compound; symmetry; functional; volume [Å³ per atom]
Mg3CdHg2Se2Te4; P1; PET-OMat-S (machine-learned potential); 33.0